Calculated properties

DyO6SbTi (space group P312, trigonal) was studied in r2SCAN0, where its formation energy per atom equals -2.89 eV per atom.
Within r2SCAN meta-GGA, MgOs5V4 (space group P4/mmm, tetragonal) is found to have a formation energy per atom of -0.30 eV per atom.
Within r2SCAN+rVV10, Br2Cl2Nb (space group Immm, orthorhombic) is found to have a formation energy per atom of -1.35 eV per atom.
Al3Pd2Pr3Pt (space group P-62m, hexagonal) was studied in r2SCAN meta-GGA, where its formation energy per atom equals -0.91 eV per atom.
CaSc4O6 (space group Cmcm) was studied in r2SCAN meta-GGA, where its formation energy per atom equals -3.47 eV per atom.
Be2W (space group Fd-3m, cubic) was studied in r2SCAN meta-GGA, where its formation energy per atom equals -0.32 eV per atom.
Within r2SCAN meta-GGA, CaO6RuSrY (space group Pc, monoclinic) is found to have a formation energy per atom of -2.73 eV per atom.
Within r2SCAN+U, O8Tl2V3 (space group P4bm, tetragonal) is found to have a formation energy per atom of -2.12 eV per atom.